DFT results

LaNi2GeP (space group I4mm, no. 107) by DFT-r2SCAN -> average Bader volume of La 20.2 Å^3, average Bader volume of Ni 12.9 Å^3, average Bader volume of Ge 17.7 Å^3, average Bader volume of P 18.1 Å^3
MnZrSnSe3 (space group Cmcm, no. 63) by r2SCAN+rVV10 -> magnetic moment 0.00 μB/atom
La2Rh4Sn3Sb (space group P-4m2, no. 115) by DFT-r2SCAN -> ΔEf -0.84 eV/atom
CaLaNpO6 (space group P-31c, no. 163) by DFT-r2SCAN -> average QTAIM charge of Ca 1.59 e, average QTAIM charge of La 2.26 e, average QTAIM charge of Np 2.91 e, average QTAIM charge of O -1.13 e
Sr2In (space group P-62m, no. 189) by DFT-r2SCAN -> first-neighbor distance r(Sr–In) 3.43 angstrom
Ni5SbAs (space group P4/mmm, no. 123) by DFT-r2SCAN -> plasma energy ħω_p 4.40 eV, Fermi velocity vF (rms) 3.51 ×10⁵ m/s, ρ0 × λ 9.99 ×10⁻¹⁶ Ω m², ħω_p,min 4.23 eV, largest principal plasma frequency 4.48 eV, resistivity × MFP along the best axis 9.26 ×10⁻¹⁶ Ω m²
BaSnP2 (space group I-42d, no. 122) by r2SCAN+rVV10 shifted to the HSE06 gap -> ordinary refractive index at 589 nm 3.76, c-axis refractive index at 589 nm 3.26
ThV4O12 (space group I4_1/acd, no. 142) by DFT-HSE06 -> calculated electronic band gap 4.25 eV